DFT results

1. polar orthorhombic (Pca21) Hf0.5Zr0.5O2 with Ge on 6.25% of the cation sites and uncompensated vacancies on 1.56% of the O sites, stress-free, one quasi-random Hf15Zr15Ge2O63 cell, single domain, axis 1 the long one and 3 along the polarization as counted from fluorite: LDA (remark: not checked against measurements) elastic modulus C11 372 GPa, elastic modulus C22 371 GPa, elastic modulus C33 365 GPa, elastic modulus C23 127 GPa, elastic modulus C13 118 GPa, elastic modulus C12 145 GPa
2. gas-phase reaction PdMe2(PMe3)2 → PdMe2(PMe3) + PMe3: a collision-limit estimate on ωB97M(2)//PBE0-D3(BJ) (remark: not checked against measurements) log10 of the upper-bound first-order rate constant (s⁻¹) in the high-pressure limit at 200 °C 3.2, log10 of the upper-bound first-order rate constant (s⁻¹) in the high-pressure limit at 300 °C 6.1, log10 of the upper-bound first-order rate constant (s⁻¹) in the high-pressure limit at 400 °C 8.1
3. polar orthorhombic (Pca21) HfO2 with La on 6.25% of the cation sites and compensating vacancies on 1.56% of the O sites, (111) film at -1% biaxial strain, one quasi-random Hf30La2O63 cell, single domain, axis 1 the long one and 3 along the polarization as counted from fluorite: r²SCAN (remark: not checked against measurements) elastic modulus C44 92 GPa, elastic modulus C55 81 GPa, elastic modulus C66 118 GPa
4. gaseous Ir(C6H8)(C5H4Me) (C6H8 has SMILES C1=CCCC=C1), from the crystal with space group P21/c, 4 formula units per primitive cell: rev-vdW-DF2 dipole moment 0.96 D, lowest ω_harm 33 cm^-1, mean distance between bonded iridium and carbon atoms 2.192 angstrom
5. Ca-Ag compound CaAg in Cmcm, orthorhombic: PBEsol + Boltzmann transport (remark: the same calculation in r2SCAN missed its lab check) a-axis phonon-limited resistivity at 373 K 17.7 μΩ cm, b-axis phonon-limited resistivity at 373 K 16.0 μΩ cm, c-axis phonon-limited resistivity at 373 K 8.50 μΩ cm, direction-averaged phonon-limited resistivity at 373 K 12.7 μΩ cm
6. a regular O atom near the interface of amorphous HfO2 on amorphous In2O3, 0.7 Å into the amorphous HfO2 from interface 2, total charge +1, reaction: O-H → H on another O, sought towards the channel's middle: HISS + transition-state theory with a kT/h prefactor (remark: one path at one site in one model; not checked against measurements) log10(k_forward [s⁻¹]), ZPE included, at 125 °C 3.6, log10(k_forward [s⁻¹]), ZPE included, at 400 °C 7.7, log10 of the ZPE-corrected reverse rate constant in s⁻¹ at 125 °C 0.1, log10 of the ZPE-corrected reverse rate constant in s⁻¹ at 400 °C 5.5
7. monoclinic ZrO₂ in P2₁/c, monoclinic, substitutional S on the O site (S_O), on O bonded to 3 Zr at 2.09 Å on average, magnetization 0 μB per cell at charge 0 and 1 μB per cell at charge -1: HISS + one-dimensional multiphonon theory with HSE06 coupling (remark: from an extrapolated curve; near or past the s-wave limit, so it only shows fast capture; such values missed their lab check badly, and real capture can be far faster) direct multiphonon electron capture cross-section at 300 K, charge state 0 1.8e-14 cm²
8. amorphous In-Ga-Zn oxide (In:Ga:Zn = 2:1:2), Zn atom (bonded to 4 O; 3.57 Å from the defect) at an O vacancy (charge 0; the missing O was bonded to 2 In and 2 Zn; nearest metals Zn at 1.8 Å, In at 1.9 Å, Zn at 2.2 Å, In at 2.5 Å and In at 2.9 Å): LAK on r²SCAN geometries (remark: such values missed their lab check; a learned potential made the glass; it may ionize in a larger cell) ⁶⁷Zn NQCC (C_Q) 26.5 MHz